Computed values

At the r2SCAN+rVV10 level, monoclinic F56I8SnXe7 (22-1) (No. 12) shows a γ_surf of 0.10 J/m². According to r2SCAN meta-GGA, hexagonal Rh5Y (30-31) (No. 191) has a γ_surf of 1.95 J/m². At the r2SCAN meta-GGA level, double perovskite Ba2LuO6Sb (100) shows a γ_surf of 1.21 J/m². At the r2SCAN meta-GGA level, tetragonal AuCeRh2 (212) (No. 123) (remark: perhaps lowered by a distortion) shows a γ_surf of 1.46 J/m². At the r2SCAN meta-GGA level, the (100) surface of La2Ti3O9 (Pmmm) shows a γ_surf of 0.97 J/m². At the r2SCAN meta-GGA level, orthorhombic InTh2Zn2 (041) (No. 65) shows a γ_surf of 1.18 J/m². According to r2SCAN meta-GGA, the (511) surface of Pd13Al2 (C2/m) has a γ_surf of 1.50 J/m². At the r2SCAN meta-GGA level, monoclinic AsCuO4 (110) (No. 15) shows a γ_surf of 0.58 J/m². According to r2SCAN meta-GGA, rhombohedral Ba3MoN3 (10-11) (No. 148) has a γ_surf of 0.55 J/m². At the r2SCAN meta-GGA level, hexagonal Al4Zr5 (0001) (No. 193) shows a γ_surf of 1.93 J/m². At the r2SCAN meta-GGA level, monoclinic C2HfZr2 (10-1) (No. 15) shows a γ_surf of 1.81 J/m². According to r2SCAN+rVV10, rhombohedral Mg2Ni3P (01-12) (No. 166) (spin-paired calculation) has a γ_surf of 1.72 J/m². According to r2SCAN meta-GGA, the (010) surface of MgCoGa2 (Cmcm) (no spin) has a γ_surf of 0.99 J/m². According to r2SCAN meta-GGA, orthorhombic GaLuN2 (320) (No. 33) has a γ_surf of 1.57 J/m². According to r2SCAN meta-GGA, the (001) surface of Mg8Hg3PdS12 (P1) (another cut) has a γ_surf of 0.48 J/m². According to r2SCAN meta-GGA, hexagonal C4Ga4Si (20-21) (No. 186) (remark: may be polar) has a γ_surf of 1.66 J/m². At the r2SCAN meta-GGA level, the (10-10) surface of Ti2CuN (P63/mmc) shows a γ_surf of 1.80 J/m². At the r2SCAN+rVV10 level, CrB-type BTa (010) shows a γ_surf of 3.74 J/m². At the r2SCAN meta-GGA level, orthorhombic CoFe5 (151) (No. 65) shows a γ_surf of 2.75 J/m². According to r2SCAN meta-GGA, the (106) surface of AgZnGaSe3 (I-42d) has a γ_surf of 0.41 J/m². At the r2SCAN meta-GGA level, orthorhombic HfSi6Ta2 (111) (No. 21) shows a γ_surf of 2.09 J/m². According to r2SCAN+U, rhombohedral MnO4SiZn (11-20) (No. 148) (remark: perhaps lowered by a distortion) has a γ_surf of 1.05 J/m². According to r2SCAN+rVV10, trigonal Br6HfMg (0001) (No. 163) has a γ_surf of 0.10 J/m². At the r2SCAN meta-GGA level, monoclinic Ag16BiIn15S16Se16 (20-3) (No. 5) shows a γ_surf of 0.37 J/m².